Computed values

With HSE06, we obtain for rhombohedral Zr₂BiLiO₆ in R3 (remark: doubtful: it includes the strain energy of another functional's geometry) a ΔHf of -2.67 eV per atom.